Simulation summary

transition-state theory on PBEsol with r²SCAN+rVV10's prefactor gives a single tungsten adatom on ruthenium (0001) subjected to 3% in-plane biaxial compression (remark: not checked against measurements) a jump rate per path along the easiest diffusion direction at 25 °C of 84 s⁻¹, a jump rate per path along the easiest diffusion direction at 100 °C of 11000 s⁻¹, a jump rate per path along the easiest diffusion direction at 250 °C of 2.7e+06 s⁻¹ and a jump rate per path along the easiest diffusion direction at 400 °C of 5.7e+07 s⁻¹.
transition-state theory on r²SCAN+rVV10 predicts that a lone molybdenum atom on copper (100) carrying 25% of a monolayer of sulfur (remark: not checked against measurements; the adatom is metastable, as it's lower once it enters or rearranges the surface; functionals disagree on its spin; the added element's arrangement is assumed) has a jump rate per path along the easiest diffusion direction at 25 °C of 0.069 s⁻¹, a jump rate per path along the easiest diffusion direction at 100 °C of 37 s⁻¹, a jump rate per path along the easiest diffusion direction at 250 °C of 48000 s⁻¹ and a jump rate per path along the easiest diffusion direction at 400 °C of 2.6e+06 s⁻¹.